First-principles data

## tetragonal AlAu5Ag (space group No. 123)
r²SCAN results
Au–Al nearest-neighbor distance: 2.59 Å
Ag–Au nearest-neighbor distance: 2.93 Å
nearest-neighbour Au–Au distance: 2.93 Å

## tetragonal RuCoLaB2 (space group No. 119)
r²SCAN results
Co–B nearest-neighbor distance: 2.05 Å
Ru–B nearest-neighbor distance: 2.05 Å
La–Co nearest-neighbor distance: 3.17 Å

## Cs2LiBiBr6 (space group Fm-3m)
r2SCAN+rVV10 results
Li–Br nearest-neighbor distance: 2.70 Å
Bi–Br nearest-neighbor distance: 2.84 Å
Cs–Br nearest-neighbor distance: 3.91 Å

## Sc2SiAs (space group Cmcm)
r²SCAN results
nearest-neighbour Si–Si distance: 2.48 Å
Sc–As nearest-neighbor distance: 2.61 Å

## orthorhombic Al16Pt9Ba2 (space group No. 71)
r²SCAN results
Pt–Al nearest-neighbor distance: 2.50 Å
Ba–Al nearest-neighbor distance: 3.39 Å

## rhombohedral Pt12Ni6Mn (space group No. 148)
r²SCAN results
Ni–Pt nearest-neighbor distance: 2.62 Å
Mn–Pt nearest-neighbor distance: 2.73 Å

## monoclinic Sn2Co (space group No. 12)
r²SCAN results
Co–Sn nearest-neighbor distance: 2.50 Å

## tetragonal Fe2YGe2 (space group No. 139)
r²SCAN results
Fe–Ge nearest-neighbor distance: 2.45 Å
Y–Ge nearest-neighbor distance: 3.04 Å